Computed values

Ga5Mn6 (P63/mmc, hexagonal)
functional: PBEsol+DMFT
largest lasting moment of a d shell in the paramagnet: 3.020 μB
largest instantaneous moment of a d shell: 3.318 μB

NiCo4Nb (F-43m, cubic), W incorporated on the Nb sublattice (W_Nb), 1 in every 4 substituted
functional: PBEsol+DMFT
largest lasting moment of a d shell in the paramagnet: 0.508 μB
largest instantaneous moment of a d shell: 1.754 μB

VNbCSn (P-3m1), neutral C vacancy (next to 6 Nb), 32-atom cell
functional: PBEsol+DMFT
largest lasting moment of a d shell in the paramagnet: 0.185 μB
largest instantaneous moment of a d shell: 1.817 μB

Mn2CuS4 (I41/amd, tetragonal), Zn incorporated on the Mn sublattice (Zn_Mn), 1 in every 8 substituted
functional: PBEsol+DMFT
largest lasting moment of a d shell in the paramagnet: 3.407 μB
largest instantaneous moment of a d shell: 3.613 μB

strontium hafnate (SrHfO3) (R-3c, rhombohedral), vanadium incorporated on the Hf sublattice, 1 in every 6 substituted
functional: PBEsol+DMFT
largest lasting moment of a d shell in the paramagnet: 0.994 μB
largest instantaneous moment of a d shell: 1.529 μB

4H-niobium diselenide, Si incorporated on the Se sublattice (Si_Se) (site 4 of 4), 12.5% Si doping
functional: PBEsol+DMFT
largest lasting moment of a d shell in the paramagnet: 0.278 μB
largest instantaneous moment of a d shell: 1.737 μB

WFeO4Cl (P4/nmm, tetragonal), neutral vacancy on the W sublattice (V_W), 28 atoms per supercell
functional: PBEsol+DMFT
remark: not the ground state
largest lasting moment of a d shell in the paramagnet: 3.287 μB
largest instantaneous moment of a d shell: 3.489 μB

Ti2FeCoSb2 (I-42d), neutral Sb vacancy, 24-atom cell
functional: PBEsol+DMFT
largest lasting moment of a d shell in the paramagnet: 1.308 μB
largest instantaneous moment of a d shell: 2.096 μB

CrNaCs2F6 (Fm-3m, cubic), neutral vacancy on the Cr sublattice (V_Cr), 40 atoms per supercell
functional: PBEsol+DMFT
largest lasting moment of a d shell in the paramagnet: 2.889 μB
largest instantaneous moment of a d shell: 3.029 μB

InPd3 (0001) (P63/mmc, hexagonal), 15.9 Å thick film
functional: PBEsol+DMFT
largest lasting moment of a d shell in the paramagnet: 0.015 μB
largest instantaneous moment of a d shell: 0.665 μB
mass enhancement of the quasiparticles: 1.037

D019 Co3W (P63/mmc, hexagonal), Ge incorporated on the W sublattice (Ge_W), 1 in every 6 substituted
functional: PBEsol+DMFT
largest lasting moment of a d shell in the paramagnet: 0.232 μB
largest instantaneous moment of a d shell: 1.456 μB

GdNbO4 (C2/c), Cu substituting for Nb, 12.5% Cu
functional: PBEsol+DMFT
largest lasting moment of a d shell in the paramagnet: 0.018 μB
largest instantaneous moment of a d shell: 0.899 μB

melilite-type CoBa2Si2O7, Cu incorporated on the Co sublattice (Cu_Co), 1 in every 4 substituted
functional: PBEsol+DMFT
largest lasting moment of a d shell in the paramagnet: 2.878 μB
largest instantaneous moment of a d shell: 2.900 μB

NbRb2Br4I2 (I4/mmm, tetragonal)
functional: PBEsol+DMFT
largest lasting moment of a d shell in the paramagnet: 0.954 μB
largest instantaneous moment of a d shell: 1.700 μB

vanadium monoselenide (VSe) (Cmcm, orthorhombic), Cu incorporated on the vanadium sublattice (Cu_V), 1 in every 16 substituted
functional: PBEsol+DMFT
largest lasting moment of a d shell in the paramagnet: 2.896 μB
largest instantaneous moment of a d shell: 3.058 μB

CuAg3Co3Ir (P-4m2, tetragonal)
functional: PBEsol+DMFT
largest lasting moment of a d shell in the paramagnet: 1.731 μB
largest instantaneous moment of a d shell: 1.909 μB

ordered SrMn2Si1.5Ge0.5 (Amm2, orthorhombic)
functional: PBEsol+DMFT
largest lasting moment of a d shell in the paramagnet: 3.330 μB
largest instantaneous moment of a d shell: 3.521 μB

V2HfSr3O9 (P-3m1, trigonal)
functional: PBEsol+DMFT
largest lasting moment of a d shell in the paramagnet: 0.607 μB
largest instantaneous moment of a d shell: 1.577 μB

Sn4TaTi (I4/mcm, tetragonal), Nb incorporated on the Ti sublattice (Nb_Ti), 1 in every 4 substituted
functional: PBEsol+DMFT
largest lasting moment of a d shell in the paramagnet: 0.370 μB
largest instantaneous moment of a d shell: 1.778 μB

TaMnB4 (P6/mmm)
functional: PBEsol+DMFT
largest lasting moment of a d shell in the paramagnet: 1.596 μB
largest instantaneous moment of a d shell: 2.372 μB

Al5Ni2Zr (100) (I4/mmm, tetragonal), 4.0 Å thick film
functional: PBEsol+DMFT
largest lasting moment of a d shell in the paramagnet: 0.047 μB
largest instantaneous moment of a d shell: 0.934 μB
mass enhancement of the quasiparticles: 1.061

NiPd2VGe2 (P-4m2, tetragonal)
functional: PBEsol+DMFT
largest lasting moment of a d shell in the paramagnet: 1.595 μB
largest instantaneous moment of a d shell: 2.382 μB

FeSn2 (I4/mcm), Nb substituting for Fe, 12.5% Nb
functional: PBEsol+DMFT
remark: not the ground state
largest lasting moment of a d shell in the paramagnet: 1.743 μB
largest instantaneous moment of a d shell: 2.270 μB

BaH2Cu3V2O10 (C2/m), neutral Cu vacancy (2-fold site), 36-atom cell
functional: PBEsol+DMFT
remark: not the ground state
largest lasting moment of a d shell in the paramagnet: 0.966 μB
largest instantaneous moment of a d shell: 1.108 μB

YCo3Ga2 (P6/mmm), neutral Ga interstitial, 36-atom cell
functional: PBEsol+DMFT
largest lasting moment of a d shell in the paramagnet: 0.423 μB
largest instantaneous moment of a d shell: 1.478 μB

CrMoFe8Rh2 (P-4m2)
functional: PBEsol+DMFT
largest lasting moment of a d shell in the paramagnet: 3.393 μB
largest instantaneous moment of a d shell: 3.721 μB

Mn2TiSb (Fm-3m, cubic), neutral vacancy on the Mn sublattice (V_Mn), 32 atoms per supercell
functional: PBEsol+DMFT
largest lasting moment of a d shell in the paramagnet: 2.275 μB
largest instantaneous moment of a d shell: 2.872 μB

AlGa2Mn3 (100) (Cmmm, orthorhombic), 7.6 Å thick film
functional: PBEsol+DMFT
largest lasting moment of a d shell in the paramagnet: 3.459 μB
largest instantaneous moment of a d shell: 3.612 μB

MoTaS3Se (P3m1, trigonal)
functional: PBEsol+DMFT
largest lasting moment of a d shell in the paramagnet: 0.036 μB
largest instantaneous moment of a d shell: 1.750 μB

Pd3W (100) (Pmmn, orthorhombic), 4.5 Å thick film
functional: PBEsol+DMFT
largest lasting moment of a d shell in the paramagnet: 0.020 μB
largest instantaneous moment of a d shell: 0.802 μB
mass enhancement of the quasiparticles: 1.027

Co5NiCu4 (P3m1)
functional: PBEsol+DMFT
largest lasting moment of a d shell in the paramagnet: 0.989 μB
largest instantaneous moment of a d shell: 1.638 μB

Co2IrMo (P4/mmm, tetragonal)
functional: PBEsol+DMFT
largest lasting moment of a d shell in the paramagnet: 0.301 μB
largest instantaneous moment of a d shell: 1.755 μB